Calculations on Al8Ge10Tc9 (space group I4mm) with r²SCAN yield a volume of 14 Å³ per atom.
With r²SCAN+rVV10, we obtain for the (11-21) surface of Sn2GeO6 (space group P321) a surface energy of 1.7 J/m².
With r²SCAN, we obtain for Hf3BO (space group Pnma) a density of 13.06 g/cm³, an energy above competing phases of -2 meV/atom, a cohesive energy of 7.11 eV/atom and a states at Fermi level of 0.26 per eV per atom.
Calculations on Ni3Pd3Ta2 (space group P4mm) with r²SCAN yield an energy of formation of -0.4 eV per atom.
Calculations on the (100) surface of CuKPRb (space group Pbcm) with HSE06, as a correction to r²SCAN+rVV10 yield an ionisation energy by HSE06 of 1.43 eV and an electron affinity by HSE06 at the most stable face of -0.49 eV.
Calculations on LaBiIn2S6 (space group Pmn21) with HSE06 yield a calculated least direct gap of 2.36 eV and a calculated band gap with spin-orbit coupling of 2.04 eV.
With GGA-PBEsol, we obtain for LiO12Ti2V3 (space group Cmcm) a shear modulus of 31 GPa and a Young's modulus of 73 GPa.
With r²SCAN+rVV10, we obtain for CsF2NbO5W (space group P1) a net moment of 0.0 μB per atom.